tetragonal Ba<sub>2</sub>Mn<sub>3</sub>Sb<sub>2</sub>O<sub>2</sub> [I4/mmm] by r²SCAN => misfit strain for the best symmetry-preserving match to Fe(001) 6.7 %, smallest commensurate supercell area on Fe(001) with at most 2% strain 74 Å², misfit strain for the best simple symmetry-preserving match to Fe(001) 6.7 %, epitaxial strain on Fe(001) (best simple match) 6.7 %
tetragonal RaLaFe<sub>2</sub>O<sub>5</sub> [P4/mmm] by r²SCAN => misfit strain for the best symmetry-preserving match to Fe(001) 1.3 %, smallest commensurate supercell area on Fe(001) with at most 2% strain 16 Å², misfit strain for the best simple symmetry-preserving match to Fe(001) 1.3 %, epitaxial strain on Fe(001) (best simple match) 1.3 %